DFT results

## amorphous Si₄₂C₁₀O₆₄ cell representing H-free SiOC with 9 at.% C, reaction Si-O + HCl → Si-Cl + H-O of one molecule with one Si-O bond, for a single site chosen for its low-energy product, bond length 1.68 Å, the Si under attack bound to 3 O and 1 C and the departing O to 2 Si at 125° to that bond
PBE0-D3(BJ) on r2SCAN+rVV10 geometries results
remark: not checked against measurements; the glass is a bond-switching model
energy of the molecule beside the bond before it reacts (relative to the free gas and the empty glass): -0.48 eV

## amorphous organosilica (SiCOH) with a quarter of its siloxane linkages replaced by Si-CH₂-Si (represented by Si₃₂C₁₆O₄₈H₃₂), reaction Si-O + H2O → Si-OH + H-O of one molecule with one Si-O bond, single site chosen for a low-energy product: bond length 1.62 Å, Si under attack with 4 O neighbors, departing O with 2 Si neighbors and a bond angle of 162°
rev-vdW-DF2 on r2SCAN+rVV10 geometries results
remark: not checked against measurements; the glass is a bond-switching model
energy of the molecule beside the bond before it reacts (relative to the free gas and the empty glass): -0.30 eV

## organosilicate glass (SiCOH) with CH3/Si = 1/3 (Si₃₀C₁₀O₅₅H₃₀ model), reaction Si-CH3 + H2O → Si-OH + CH4 of one molecule with one Si-CH3 bond, one bond chosen for a low TS, 1.83 Å long, coordination 3 O + 1 C at the attacked Si and 3 H + 1 Si at the leaving C, angles to the bond at that C 110°, 111°, 112°
PBE0-D3(BJ) on r2SCAN+rVV10 geometries results
remark: not checked against measurements; the glass is a bond-switching model
energy of the molecule beside the bond before it reacts (relative to the free gas and the empty glass): 0.10 eV

## hydrogenated a-SiCN containing 21 atom % H (Si₄₆N₃₂C₂₆H₂₈ supercell), reaction Si-C + HF → Si-F + H-C of one molecule with one Si-C bond, scissile bond of 1.91 Å chosen to give a low-energy product, attacked Si center bearing 2 N and 2 C, departing C bearing 1 H and 3 Si, angled 84°, 114° and 122° from that bond
r2SCAN on r2SCAN+rVV10 geometries results
remark: not checked against measurements; the glass is a bond-switching model; this glass's gap and easiest reactions may be those of defects
energy of the molecule beside the bond before it reacts (relative to the free gas and the empty glass): -0.53 eV

## amorphous phosphosilicate with a 1:8 phosphorus-to-silicon atom ratio (represented by Si₃₂P₄O₇₄), reaction Si-O + H2O → Si-OH + H-O of one molecule with one Si-O bond, one typical bond, r = 1.62 Å, θ(Si–O–Si) = 148°, nearest neighbors of attacked Si: 4 O, of leaving O: 2 Si
rev-vdW-DF2 on r2SCAN+rVV10 geometries results
remark: not checked against measurements; the glass is a bond-switching model
energy of the molecule beside the bond before it reacts (relative to the free gas and the empty glass): -0.12 eV

## hydrogenated a-SiCN containing 39 atom % H (Si₃₆N₂₂C₂₈H₅₄ supercell), reaction Si-C + NH3 → Si-NH2 + H-C of one molecule with one Si-C bond, one bond chosen for a low TS, 1.96 Å long, coordination 1 N + 3 C at the attacked Si and 1 H + 3 Si at the leaving C, angles to the bond at that C 102°, 111°, 121°
rev-vdW-DF2 on r2SCAN+rVV10 geometries results
remark: not checked against measurements; the glass is a bond-switching model
energy of the molecule beside the bond before it reacts (relative to the free gas and the empty glass): -0.32 eV

## hydrogenated amorphous silicon nitride (SiN:H) with 20% H (modelled as Si44N62H26), reaction Si-N + NH3 → Si-NH2 + H-N of one molecule with one Si-N bond, at one 1.75 Å bond picked as typical, with the attacked Si bonded to 4 N, and the leaving N to 3 Si at angles of 116° and 125° to the bond
rev-vdW-DF2 on r2SCAN+rVV10 geometries results
remark: not checked against measurements; the glass is a bond-switching model
energy of the molecule beside the bond before it reacts (relative to the free gas and the empty glass): -0.10 eV

## organosilicate glass (SiCOH) with two methyl groups to three Si (modelled as Si27C18O45H54), reaction Si-CH3 + H2S → Si-SH + CH4 of one molecule with one Si-CH3 bond, at one 1.85 Å bond picked as typical, with the attacked Si bonded to 3 O and 1 C, and the leaving C to 3 H and 1 Si at angles of 108°, 112° and 113° to the bond
r2SCAN+rVV10 results
remark: not checked against measurements; the glass is a bond-switching model
energy of the molecule beside the bond before it reacts (relative to the free gas and the empty glass): -0.31 eV